Simulation summary

harmonic transition-state theory on rev-vdW-DF2 gives Rh(CH2CHCH2)3* + H* → Rh(CH2CHCH2)2* + CH3CHCH2* on Rh(111) (5.1 H/nm² precoverage) (A = 1.57 nm²) (remark: this method missed its lab check on clean surfaces' barriers; a lower path, on which other bonds change too, may exist; only an estimate, as no saddle converged; may be too fast, as any rise to the separated fragments isn't counted) a log10 of the forward rate constant in s⁻¹ at 200 °C, per site at unit coverages of 7.6, a log10 of the forward rate constant in s⁻¹ at 300 °C, per site at unit coverages of 8.5 and a log10 of the forward rate constant in s⁻¹ at 400 °C, per site at unit coverages of 9.2.
harmonic transition-state theory on optB88-vdW//rev-vdW-DF2 gives the dissociation of adsorbed CH3C(CH2)NCCHN into adsorbed CH3C(CH)NCCHN and H on the Co/Si-terminated CoSi(100) surface (remark: the same calculation in rev-vdW-DF2 missed its lab check on barriers) a log10 of the forward rate constant in s⁻¹ at 200 °C of 7.0, a log10 of the forward rate constant in s⁻¹ at 300 °C of 8.2, a log10 of the forward rate constant in s⁻¹ at 400 °C of 9.1 and a log10 of the reverse rate constant in s⁻¹ at 300 °C, per site at unit coverages of 11.0.
harmonic transition-state theory on RPBE//rev-vdW-DF2 predicts that the reaction H2* + F* → HF* + H* on Ru(0001) precovered with 5.9 I per nm² (A = 1.02 nm²) (remark: the barrier may be too high, as the path starts above the reactants' lowest state) has a log10 of the forward rate constant in s⁻¹ at 200 °C, per site at unit coverages of 2.7, a log10 of the forward rate constant in s⁻¹ at 300 °C, per site at unit coverages of 4.3, a log10 of the forward rate constant in s⁻¹ at 400 °C, per site at unit coverages of 5.4 and a log10 of the reverse rate constant in s⁻¹ at 300 °C, per site at unit coverages of 5.8.
harmonic transition-state theory on optB88-vdW//rev-vdW-DF2 gives the reaction CH3C(O)CHCCHCH* + O* → CH3C(O)CHCCHC* + OH* on the Ir(111) surface (remark: the same calculation in rev-vdW-DF2 missed its lab check on barriers) a log10 of the forward rate constant in s⁻¹ at 200 °C, per site at unit coverages of 0.4, a log10 of the forward rate constant in s⁻¹ at 300 °C, per site at unit coverages of 2.6, a log10 of the forward rate constant in s⁻¹ at 400 °C, per site at unit coverages of 4.2 and a log10 of the reverse rate constant in s⁻¹ at 300 °C, per site at unit coverages of 5.5.
harmonic transition-state theory on rev-vdW-DF2 gives the reaction N2H4* + I* → NH2NH* + HI* on the Mo(110) surface (remark: this method missed its lab check on barriers) a log10 of the forward rate constant in s⁻¹ at 200 °C, per site at unit coverages of -6.2, a log10 of the forward rate constant in s⁻¹ at 300 °C, per site at unit coverages of -2.7, a log10 of the forward rate constant in s⁻¹ at 400 °C, per site at unit coverages of -0.3 and a log10 of the reverse rate constant in s⁻¹ at 300 °C, per site at unit coverages of 6.4.
harmonic transition-state theory on optB88-vdW//rev-vdW-DF2 predicts that the reaction Ti(N(CH3)2)2Cl2* + H* → Ti(N(CH3)2)2Cl* + HCl* on Al-terminated Al3Ti(110) (remark: the same calculation in rev-vdW-DF2 missed its lab check on barriers) has a log10 of the forward rate constant in s⁻¹ at 200 °C, per site at unit coverages of -6.4, a log10 of the forward rate constant in s⁻¹ at 300 °C, per site at unit coverages of -2.9, a log10 of the forward rate constant in s⁻¹ at 400 °C, per site at unit coverages of -0.4 and a log10 of the reverse rate constant in s⁻¹ at 300 °C, per site at unit coverages of 6.8.
harmonic transition-state theory on rev-vdW-DF2 predicts that the reaction Hf(N(CH3)2)(NH2)* → Hf(N(CH3)2)(NH)* + H* on Hf/N-terminated HfN(100) (remark: this method missed its lab check on barriers; the program warned about an electronic state; the barrier may be too low, as DFT didn't follow the whole path) has a log10 of the forward rate constant in s⁻¹ at 200 °C of 5.6, a log10 of the forward rate constant in s⁻¹ at 300 °C of 6.8, a log10 of the forward rate constant in s⁻¹ at 400 °C of 7.8 and a log10 of the reverse rate constant in s⁻¹ at 300 °C, per site at unit coverages of 3.1.
harmonic transition-state theory on rev-vdW-DF2 gives the surface reaction SiCl3N(C(CH3)(NCH3))(CH3)(ads) → Me-amd(ads) + SiCl3(ads) on NiSi2(111) (Si termination) (Me-amd: N,N'-dimethylacetamidinate) (remark: this method missed its lab check on barriers; a lower, chelated state may have been missed; only an estimate, as no saddle converged) a log10 of the forward rate constant in s⁻¹ at 200 °C of 3.5, a log10 of the forward rate constant in s⁻¹ at 300 °C of 5.2 and a log10 of the forward rate constant in s⁻¹ at 400 °C of 6.4.
harmonic transition-state theory on RPBE//rev-vdW-DF2 gives the reaction Ru(C2H5)F4* + H* → RuF4* + C2H6* on Al-terminated RuAl(100) (remark: the saddle is only one stage's, and another may be higher; a much lower path may exist; DFT didn't follow the whole path) a log10 of the forward rate constant in s⁻¹ at 200 °C, per site at unit coverages of -2.6, a log10 of the forward rate constant in s⁻¹ at 300 °C, per site at unit coverages of 0.1, a log10 of the forward rate constant in s⁻¹ at 400 °C, per site at unit coverages of 2.0 and a log10 of the reverse rate constant in s⁻¹ at 300 °C, per site at unit coverages of -4.3.
harmonic transition-state theory on rev-vdW-DF2 gives the decomposition of adsorbed cyclo[CH2CH2CH2CH2CH2] to adsorbed cyclo[CH2CH2CH2CH2CH] and adsorbed H on Si-terminated tetragonal MoSi2(112) (remark: this method missed its lab check on barriers) a log10 of the forward rate constant in s⁻¹ at 200 °C of -0.1, a log10 of the forward rate constant in s⁻¹ at 300 °C of 2.0, a log10 of the forward rate constant in s⁻¹ at 400 °C of 3.5, a log10 of the reverse rate constant in s⁻¹ at 300 °C, per site at unit coverages of -4.5 and a log10 of the reaction probability per incident gas molecule at 300 °C of -10.3.
harmonic transition-state theory on optB88-vdW//rev-vdW-DF2 predicts that SiH2I_ad → SiH2_ad + I_ad on TiSi2(021) (C49 phase, Si termination, axes b > c > a) (remark: the same calculation in rev-vdW-DF2 missed its lab check on barriers) has a log10 of the forward rate constant in s⁻¹ at 200 °C of 8.3, a log10 of the forward rate constant in s⁻¹ at 300 °C of 9.1, a log10 of the forward rate constant in s⁻¹ at 400 °C of 9.7 and a log10 of the reverse rate constant in s⁻¹ at 300 °C, per site at unit coverages of 5.5.
harmonic transition-state theory on r2SCAN+rVV10//rev-vdW-DF2 predicts that CH3NH2* → CH2NH2* + H* on the Si-terminated NbSi2(10-12) surface (remark: the same calculation in rev-vdW-DF2 missed its lab check on barriers; the surface itself rearranges) has a log10 of the forward rate constant in s⁻¹ at 200 °C of -2.0, a log10 of the forward rate constant in s⁻¹ at 300 °C of 0.5 and a log10 of the forward rate constant in s⁻¹ at 400 °C of 2.2.